Calculated properties

Compound; Space group; Functional; Reuss-averaged bulk modulus at 300 K (PBEsol) [GPa]
ZnPd2AuO6; Cmmm, No. 65; PBEsol, Reuss's bound at 300 K; 183